DFT results

GGA-PBEsol predicts that diffusion of S within the plane of the Σ3 (111)/[1-10] symmetric tilt GB of FCC Ir (remark: the same calculation in r2SCAN missed its lab check) has an activation energy for migration of the S–vacancy pair on Ir sites along [1-10] of 2.41 eV and an activation energy for migration of the S–vacancy pair on Ir sites along [11-2] of 2.41 eV.
r²SCAN+rVV10 predicts that Zn_3 on β-Si3N4(10-10) (4.5 NH2 nm⁻² and 4.5 NH nm⁻²) (lowest heaped or upright form) (remark: may include a change of the surface itself) has a shortest intracluster Zn–Zn distance of 2.61 Å, a shortest adsorbate–N(surface) distance of 2.17 Å, a cluster charge by Bader (QTAIM) partitioning of -0.02 e, a cluster-projected net spin moment, Hirshfeld scheme of 0.0 μB and an E_adh (vs. isolated cluster at its as-adsorbed geometry, positive if bound) of 0.77 eV.
HSE06-D3(BJ) on r²SCAN+rVV10 geometries predicts that a parallel bilayer of MoSi2N4 sliding from AbBcBbA BcCaCcB to AbBcBbA CaAbAaC stacking (at +2% biaxial strain, sites lettered from the bottom, anions in capitals) (remark: not checked against measurements) has a change in the electrostatic potential discontinuity, top-side minus bottom-side vacuum of -313.8 mV and a switchable out-of-plane polarization P_2D (half the absolute change in dipole per area) of 1.389 pC/m.
r²SCAN on HSE06 geometries predicts that the Ge–O complex (Ge_Y–O_i) in cubic yttrium oxide in Ia-3 (charge +2, spin 1/2, on the Y site with 6 O at a mean 2.28 Å, about C1 symmetry, nucleus: Y with 6 O at 2.20 to 2.46 Å, 2.35 Å from the atom with the most spin) has a net spin within the atom's Voronoi cell of -0.005 electrons.
r²SCAN+rVV10 gives the removal of one surface atom as GeCl(g) on Ge(110):H (one H per top Ge atom) after 2.2 nm⁻² of the H is displaced by Cl (1.36 nm² cell) (remark: not checked against measurements; an upper bound) a removal energy at the easiest site found, with any ligands taken from the surface of 4.61 eV.
transition-state theory on r²SCAN+rVV10 gives the reaction AsH2* → AsH* + H* (decomposition of an adsorbed fragment; the group's H moves to a surface P atom that is three or more bonds from its site) at two bonded surface atoms (In-AsH2 and P-H) on otherwise clean InP(110) (1.47 nm² cell) (remark: this method missed its lab check on barriers) a lg(k/s⁻¹) at 400 °C of 3.7, a lg(k/s⁻¹) at 550 °C of 5.2 and a lg(k/s⁻¹) at 700 °C of 6.3.
PBEsol on HSE06 geometries predicts that Si on Hf's site next to a vacancy of O in HfZrO4 in Pc (polar orthorhombic phase, Hf and Zr in alternate (001) planes, charge +1, spin 1/2, on the O site with 2 Hf and 2 Zr at a mean 2.19 Å, about C1 symmetry, nucleus: Zr with 6 O at 2.04 to 2.26 Å, 3.49 Å from the atom with the most spin) (remark: hardly checked against measurements for such a metal; this charge is never the stable one; much of the isotropic part may be the PAW potential's error; the isotropic part is numerically unsure by about 3 MHz; the orbital term is left out, and may be large; the isotropic part lacks core polarization) has an isotropic hyperfine parameter a for zirconium-91 of -50.1 MHz.
r²SCAN+rVV10//rev-vdW-DF2 predicts that SiH3Cl* → SiH2Cl* + H* on a RuSi(110) slab (CsCl type, Ru/Si-terminated) with a preadsorbed Si coverage of 14.4 nm⁻² (0.97 nm² cell) (remark: not checked against measurements; the surface itself rearranges) has a ΔE of reaction with adsorbates at infinite separation of -0.33 eV.